DFT results

ordered Sc0.75In0.25N (C2/m), Al_In, on 1 of 6 sublattice sites by WC (remark: doubtful: it includes the strain energy of another functional's geometry) → substitution energy -2.58 eV
BiSbSeTe2 (P1), Pb substituting for Bi (next to 4 Se and 2 Te), 1 in 6 by optB86b-vdW (remark: doubtful: it includes the strain energy of another functional's geometry) → substitution energy 0.03 eV
WTi3Si4 (Pmm2), Mn substituting for Ti (site 1 of 3), 1 in 12 by r2SCAN+rVV10 (remark: doubtful: it includes the strain energy of another functional's geometry) → substitution energy 1.00 eV
Zr4Al2CS (P-3m1), P_C, on 1 of 4 sublattice sites by GGA-PBEsol → substitution energy -0.42 eV
YVO4 (I41/amd), Ti substituting for V, 1 in 6 by r²SCAN (remark: doubtful: it includes the strain energy of another functional's geometry) → substitution energy 1.47 eV
MnS (Fm-3m), Cd_Mn, on 1 of 16 sublattice sites by SevenNet-l3i5 (machine-learned potential) (remark: not the ground state) → substitution energy 0.51 eV
Ti4AlC2Sb (P-6m2), Ge_Al, on 1 of 4 sublattice sites by GGA-PBE (remark: doubtful: it includes the strain energy of another functional's geometry) → substitution energy -0.44 eV
Sc2InN3 (Immm), C_N (site 1 of 2), on 1 of 15 sublattice sites by r²SCAN → substitution energy 3.91 eV